Simulation summary

| Formula | Case | Theory | Remark | QCC C_Q for In-115 [MHz] | Electric-field-gradient (EFG) asymmetry η |
|---|---|---|---|---|---|
| a-InGaZnO4 (low density, 5.53 g/cc) | In atom (bonded to 4 O at 2.05 to 2.11 Å), quenched, defect-free, sample ID 3 | r²SCAN | such values missed their lab check, which had only other elements; a learned potential made the glass | -137 | 0.54 |